DFT results

crystal; space group; case; method; electron band mass [mₑ]
ordered InGa0.5Al0.5O3; Cm; uniaxial strain ∥ [010]: -2%; PBEsol; 0.22